Calculated properties

Q: What does r²SCAN ΔSCF on r²SCAN+rVV10 geometries give for a Sb atom (bonded to 3 O) of gaseous triethoxoantimony (Sb(OEt)3) (isolated molecule) (remark: its lab check passed, but lacked some of these elements; its calibration, in a metal, may not carry over)?
A: The Sb 3d5/2 photoelectron peak position on a vacuum-referenced binding-energy scale calibrated with one experimental line is 535.89 eV.

Q: What does RPBE ΔSCF on r²SCAN+rVV10 geometries give for a Sb atom (bonded to 3 Cu of the surface) of reacted SbCl3 (split into Sb (on Cu) and 3 × Cl (on Cu)) on bare Cu(111) surface (coverage 1.14 per nm²) (remark: its lab check passed, but had no case like this; its calibration, in a metal, may not carry over; other products may be lower)?
A: The antimony 3d5/2 electron binding energy below the Fermi level after calibration against a single experimental peak is 527.10 eV.

Q: What does r²SCAN ΔSCF on r²SCAN+rVV10 geometries give for a surface Sb atom (bonded to 3 Ga; level with the surface's top heavy atom; one of 6 alike) of bare (110) face of GaSb (remark: its calibration, in a metal, may not carry over; less sure, as electrons probably drifted into a level that the hole pulls down)?
A: The Sb 3d5/2 photoelectron peak position on a vacuum-referenced binding-energy scale calibrated with one experimental line is 532.16 eV.

Task: estimate the RPBE ΔSCF on r²SCAN+rVV10 geometries result for a Sb atom (bonded to 3 Si) of gaseous tris(trimethylsilyl)antimony (Sb(SiMe3)3) (isolated molecule) (remark: its lab check passed, but lacked some of these elements; its calibration, in a metal, may not carry over).
Answer: Sb 3d5/2 photoelectron peak position on a vacuum-referenced binding-energy scale calibrated with one experimental line 532.95 eV